DFT results

Calculations on the gas-phase ligand exchange AlH(CH3)2 + SiH4 → AlH2(CH3) + SiH3CH3 with ωB97X-D3(BJ) yield a length of the first reactant's aluminum–carbon bond undergoing reaction of 1.95 Å, a Mayer bond order (MBO) of the reactive Al–C bond in the first reactant of 1.06, a Hirshfeld partial charge on the Al atom of the first reactant of 0.55 e, a Si–H bond length (reacting bond, second reactant) of 1.48 Å, a Mayer's bond order for the reacting silicon-hydrogen bond in the second-listed reactant of 0.96 and a charge on the silicon centre in the second reactant by Hirshfeld partitioning of 0.29 e. Calculations on the reactant complex of the gas-phase ligand exchange Pt(CH3)3Cp + AlCl3 → Pt(CH3)3Cl + AlCpCl2 (spin-zero state) with ωB97X-D3(BJ) yield an Al–C distance (bond formed in the reaction) of 2.20 Å and an aluminum-carbon bond order from Mayer analysis for the bond that the reaction forms of 0.52. Calculations on the product complex of the gas-phase ligand exchange Ga(CH3)3 + Al(N(CH3)2)3 → Ga(N(CH3)2)(CH3)2 + Al(N(CH3)2)2(CH3) (spin-zero state) with ωB97X-D3(BJ) yield an Al–C distance (bond formed in the reaction) of 1.97 Å and an aluminum-carbon bond order from Mayer analysis for the bond that the reaction forms of 1.20. With ωB97X-D3(BJ), we obtain for an intermediate of the gas-phase ligand exchange NbH3Cp2 + Al(CH3)3 → NbH3(CH3)Cp + Al(CH3)2Cp (singlet, with both the old and the new bonds) an Al–C distance (bond formed in the reaction) of 2.08 Å and an aluminum-carbon bond order from Mayer analysis for the bond that the reaction forms of 0.87. Calculations on the first-order saddle point on the gas-phase protolysis pathway from Al(CH3)Cl2 + HCl to AlCl3 + CH4 (on the S = 0 spin surface) with ωB97X-D3(BJ) yield an Al-C distance (breaking bond) of 2.01 Å, an Al–C Mayer BO (bond being broken) of 0.86, a H-Cl distance (breaking bond) of 1.44 Å, a H–Cl Mayer BO (bond being broken) of 0.60, an Al-Cl distance (forming bond) of 2.36 Å and a Mayer bond order of the developing aluminum–chlorine bond of 0.59.